Crystal, Symmetry, Case, Method, Result
Rb4SnO3, Pbca, antisite oxygen on the tin sublattice, "the study of a defect (r²SCAN+rVV10, against HSE06's band edges, with one trapped carrier's self-interaction removed)", defect formation energy at mid-gap under the most favorable growth conditions 4.24 eV
orthorhombic GeS, Pnma, Ga on Ge's site, "the study of a defect (r²SCAN+rVV10, against HSE06's band edges)", defect formation energy at mid-gap under the most favorable growth conditions 0.93 eV
BiSbTe3, P2/m, interstitial copper, "the study of a defect (r²SCAN+rVV10, against HSE06's band edges)", "defect formation energy at mid-gap under the most favorable growth conditions 0.58 eV; ΔE_f of the interstitial (E_F at mid-gap, μ of the pure element) 0.58 eV"
sinoite (Si2ON2), -, tellurium incorporated on the silicon sublattice, "the study of a defect (r²SCAN, against HSE06's band edges)", defect formation energy at mid-gap under the most favorable growth conditions 6.21 eV
InTa7O19, P-6c2, interstitial sodium, "the study of a defect (r²SCAN, against HSE06's band edges, with one trapped carrier's self-interaction removed)", "defect formation energy at mid-gap under the most favorable growth conditions -1.34 eV; ΔE_f of the interstitial (E_F at mid-gap, μ of the pure element) -3.49 eV"
In7AlSb8, F-43m, interstitial O, "the study of a defect (r²SCAN+rVV10, against HSE06's band edges)", "defect formation energy at mid-gap under the most favorable growth conditions 2.92 eV; ΔE_f of the interstitial (E_F at mid-gap, μ of the pure element) -2.37 eV"
vysotskite (PdS), -, iron incorporated on the palladium sublattice, "the study of a defect (r²SCAN, against HSE06's band edges)", defect formation energy at mid-gap under the most favorable growth conditions 0.31 eV
Cd5TeSe4, P3m1, interstitial calcium, "the study of a defect (r²SCAN+rVV10, against HSE06's band edges)", "defect formation energy at mid-gap under the most favorable growth conditions 1.11 eV; ΔE_f of the interstitial (E_F at mid-gap, μ of the pure element) -2.11 eV"
Bi12SnO20, I23, thallium incorporated on the bismuth sublattice, "the study of a defect (r²SCAN, against HSE06's band edges)", defect formation energy at mid-gap under the most favorable growth conditions 1.12 eV
Zr3SnO8, P-43m, interstitial beryllium, "the study of a defect (r²SCAN, against HSE06's band edges, with one trapped carrier's self-interaction removed)", "defect formation energy at mid-gap under the most favorable growth conditions 0.52 eV; ΔE_f of the interstitial (E_F at mid-gap, μ of the pure element) -2.63 eV"
delta′-SrSiO3, P21/c, interstitial nitrogen, "the study of a defect (r²SCAN, against HSE06's band edges)", "defect formation energy at mid-gap under the most favorable growth conditions 5.00 eV; ΔE_f of the interstitial (E_F at mid-gap, μ of the pure element) 3.97 eV"
Ru2SeS3, P21, lanthanum incorporated on the ruthenium sublattice, "the study of a defect (r²SCAN, against HSE06's band edges)", "defect formation energy at mid-gap under the most favorable growth conditions 4.14 eV; formation energy of the defect on its preferred site (Fermi level at midgap, most favourable chemical potentials) 4.14 eV"
Cd2Sn2SbAs3, C2, iron incorporated on the tin sublattice, "the study of a defect (r²SCAN+rVV10, against HSE06's band edges)", "defect formation energy at mid-gap under the most favorable growth conditions 1.43 eV; formation energy of the defect on its preferred site (Fermi level at midgap, most favourable chemical potentials) 1.43 eV"
Mg8ZnN6, P63/mcm, copper incorporated on the magnesium sublattice, "the study of a defect (r²SCAN, against HSE06's band edges)", defect formation energy at mid-gap under the most favorable growth conditions 1.66 eV
ZrMoO5, C2/c, interstitial chlorine, "the study of a defect (r²SCAN, against HSE06's band edges)", "defect formation energy at mid-gap under the most favorable growth conditions 1.65 eV; ΔE_f of the interstitial (E_F at mid-gap, μ of the pure element) 0.45 eV"
Sr2Hf3O8, C2/m, interstitial arsenic, "the study of a defect (r²SCAN, against HSE06's band edges)", "defect formation energy at mid-gap under the most favorable growth conditions 3.19 eV; ΔE_f of the interstitial (E_F at mid-gap, μ of the pure element) 3.19 eV"